Calculated properties

formula, case, method, remark, result
WOF₃I + HI → WOF₂I₂ + HF (gas-phase protonolysis), -, CCSD(T)//ωB97X-D3(BJ), the same calculation in ωB97M-V missed its lab check on transition metals' reaction enthalpies, reaction enthalpy at 298 K 20.8 kJ/mol
silylation channel of the gas-phase RuF₅ + Si₂Cl₆ reaction leading to Ru(SiCl₃)F₄ + SiCl₃F, -, ωB97M-V//ωB97X-D3(BJ), "not checked against measurements; a species has a lower, rearranged form", reaction enthalpy at 298 K -309.8 kJ/mol; Gibbs energy of reaction at 100 °C and 1 bar -312.8 kJ/mol; Gibbs energy of reaction at 200 °C and 1 bar -313.7 kJ/mol; Gibbs energy of reaction at 300 °C and 1 bar -314.7 kJ/mol; Gibbs energy of reaction at 400 °C and 1 bar -315.6 kJ/mol
gas-phase protolysis Rh(MeCp)(chd) + HI → Rh(chd)I + MeCpH, "MeCpH: 1-methylcyclopentadiene, chd: 1,3-cyclohexadiene", PW6B95-D3(BJ)//ωB97X-D3(BJ), the same calculation in ωB97M-V missed its lab check on transition metals' reaction enthalpies, reaction enthalpy at 298 K 56.3 kJ/mol
TaBr₄I + HI → TaBr₃I₂ + HBr (gas-phase protonolysis), -, r2SCAN-D4//ωB97X-D3(BJ), the same calculation in ωB97M-V missed its lab check on transition metals' reaction enthalpies, reaction enthalpy at 298 K 12.7 kJ/mol
Ru(NH₂)₂F₃ + NH₃ → Ru(NH₂)₃F₂ + HF (gas-phase protonolysis), -, CCSD(T)//ωB97X-D3(BJ), the same calculation in ωB97M-V missed its lab check on transition metals' reaction enthalpies, reaction enthalpy at 298 K -7.6 kJ/mol
vapor-phase ligand metathesis of InH(CH₃)₂ with BH₃ giving InH₂(CH₃) and BH₂CH₃, -, PW6B95-D3(BJ)//ωB97X-D3(BJ), not checked against measurements, reaction enthalpy at 298 K -37.1 kJ/mol
Hf(CH₃O)₄ + HI → Hf(CH₃O)₃I + CH₃OH (gas-phase protonolysis), -, CCSD(T)//ωB97X-D3(BJ), the same calculation in ωB97M-V missed its lab check on transition metals' reaction enthalpies, reaction enthalpy at 298 K -27.6 kJ/mol
gas-phase ligand exchange Mo((CH3)3CN)2(N(CH3)2)2 + BH3 → MoH((CH3)3CN)2(N(CH3)2) + BH2N(CH3)2, -, PW6B95-D3(BJ)//ωB97X-D3(BJ), not checked against measurements, reaction enthalpy at 298 K -115.8 kJ/mol
vapor-phase ligand metathesis of ReF₆ with Zn(C₂H₅)₂ giving Re(C₂H₅)F₅ and Zn(C₂H₅)F, -, PW6B95-D3(BJ)//ωB97X-D3(BJ), not checked against measurements; strong spin-orbit coupling is left out, reaction enthalpy at 298 K -48.8 kJ/mol
the gas-phase ligand exchange Rh(EtCp)(cod) + AlCl3 → Rh(cod)Cl + Al(EtCp)Cl2, "cod: 1,5-cyclooctadiene", r2SCAN-D4//ωB97X-D3(BJ), not checked against measurements, reaction enthalpy at 298 K 123.1 kJ/mol
protolytic cleavage of a ligand from HfCl₄ by (CH₃)₂NNH₂ yielding Hf(CH₃N(CH₃)NH)Cl₃ and HCl in the gas phase, -, PW6B95-D3(BJ)//ωB97X-D3(BJ), the same calculation in ωB97M-V missed its lab check on transition metals' reaction enthalpies, reaction enthalpy at 298 K 12.1 kJ/mol
the gas-phase abstraction Al(CH3CH(CH3)O)(CH3)2 + Cl → Al(CH3CH(CH3)O)(CH2)(CH3) + HCl, -, ωB97M-V//ωB97X-D3(BJ), -, reaction enthalpy at 298 K -16.8 kJ/mol; Gibbs energy of reaction at 100 °C and 1 bar -24.0 kJ/mol; Gibbs energy of reaction at 200 °C and 1 bar -26.4 kJ/mol; Gibbs energy of reaction at 300 °C and 1 bar -29.0 kJ/mol; Gibbs energy of reaction at 400 °C and 1 bar -31.5 kJ/mol
SiBr₃Cl + HCl → SiBr₂Cl₂ + HBr (gas-phase protonolysis), -, r2SCAN-D4//ωB97X-D3(BJ), -, reaction enthalpy at 298 K -7.1 kJ/mol
vapor-phase ligand metathesis of MoO₂Cl₂ with In(CH₃)₃ giving MoO₂(CH₃)Cl and In(CH₃)₂Cl, -, r2SCAN-D4//ωB97X-D3(BJ), not checked against measurements, reaction enthalpy at 298 K -40.9 kJ/mol
formation of In(SiHClF)F₂ from InF₃ and SiHCl via gas-phase insertion, -, ωB97M-V//ωB97X-D3(BJ), -, reaction enthalpy at 298 K -318.8 kJ/mol; Gibbs energy of reaction at 100 °C and 1 bar -262.1 kJ/mol; Gibbs energy of reaction at 200 °C and 1 bar -246.1 kJ/mol; Gibbs energy of reaction at 300 °C and 1 bar -230.0 kJ/mol; Gibbs energy of reaction at 400 °C and 1 bar -214.0 kJ/mol
Sc(NH₂)Br₂ + NH₃ → Sc(NH₂)₂Br + HBr (gas-phase protonolysis), -, r2SCAN-D4//ωB97X-D3(BJ), the same calculation in ωB97M-V missed its lab check on transition metals' reaction enthalpies, reaction enthalpy at 298 K 110.1 kJ/mol